Calculated properties

DFT-PBEsol gives AlV5Ti3 (space group Imm2, orthorhombic) a bulk modulus B0 of 151 GPa.